DFT results

Q: What does PBEsol give for Mn8SeTe7 [P3m1] (remark: not the ground state; without LO-TO splitting)?
A: The ω_max(Γ) is 216 1/cm.

Q: What does GFN1-xTB (tight binding) give for Ga₃AlP₂As₂ [P3m1] (under uniaxial strain of +2.4% in the [11̄00] direction)?
A: The strain energy is 3.646 meV/atom and the applied uniaxial stress (σ > 0 for tension) is 2.174 GPa.

Task: estimate the r2SCAN result for LaAl₂Si₂ [P3̄m1].
Answer: room-temperature resistivity 20 μΩ-cm

Task: estimate the DD-RSH-CAM result for Ba₂Y₂Ag₂SeS₅ [Cm] (fixed Ba₂La₂Ag₂SeS₅ cell).
Answer: calculated band gap Eg 2.7 eV

Q: What does PBEsol give for NbRuP [F4̄3m]?
A: The Poisson's ratio νH in the Hill approximation is 0.347, the longitudinal wave speed cL in a polycrystal is 6.407 km s⁻¹, the transverse elastic wave velocity in the polycrystal is 3.098 km s⁻¹ and the θD from the mean sound velocity is 410.1 K.

Q: What does PBEsol give for Sc₂AlGa [Fm3̄m]?
A: The formation energy is -0.5 eV/atom.

Q: What does HSE06+D3(BJ) give for SnMoS₃Te [P3m1] (remark: without LO-TO splitting)?
A: The ω_max(Γ) is 469 1/cm.

Q: What does PBEsol give for Zr2Ti2CoIrSi4 [C222]?
A: The D(E) averaged from about 0.2 eV below to about 0.2 eV above EF is 0.761 states/eV per atom, the spin polarisation of the electronic states near the Fermi level is 2.53 %, the isotropic shear modulus μ (Hill approximation) is 61.75 GPa, the modulus of elasticity (Hill average) is 165.2 GPa, the maximum local spin moment is 0.620 Bohr magnetons and the Poisson's ratio νH in the Hill approximation is 0.337.

Q: What does r²SCAN+D3(BJ) give for GaAlP₂ [C2/m] (pressure: 2 GPa) (remark: without LO-TO splitting)?
A: The ω_max(Γ) is 490 1/cm.

Q: What does LDA give for Sc₂SiGeTe₆ [R3]?
A: The calculated min. direct gap is 0.841 eV.

Task: estimate the HSE06 result for Sr₂AlFeO₆ [Fm3̄m] (remark: not the ground state).
Answer: volume per atom 11 Å^3/atom

Task: estimate the PET-OMAD-S+D3(BJ) (machine-learned potential) result for Li₂HfCl₆ [P3̄1m] (fixed Li₂HfBr₆ cell).
Answer: minimum optical phonon frequency ω_min at the Γ point (imaginary modes negative) 78.67 1/cm